Compound & System & Theory & Remark & O 1s binding energy shift in the initial-state approximation, relative to the O mean in the pristine film [eV] & Defect-induced initial-state shift in the O 1s binding energy of the same atom [eV] \\
\hline
a-InGaZnO4 (cooling rate 3 K/ps) & O atom (bonded to 1 In and 2 Ga; 3.71 Å from the defect) at interstitial H (charge -1; as a hydroxyl; nearest metals Ga at 2.4 Å, In at 2.5 Å, Zn at 2.6 Å, In at 2.6 Å and Ga at 3.5 Å) & r2SCAN meta-GGA & not checked against measurements; a learned potential made the glass; metals trap two of the electrons, and in HSE06 such forms are almost never as stable as charge +1; includes a lasting rearrangement of the glass; without the cell's charged background, about 0.2 eV higher per unit of positive charge; with the core hole its sign may differ & 0.60 & 0.42 \\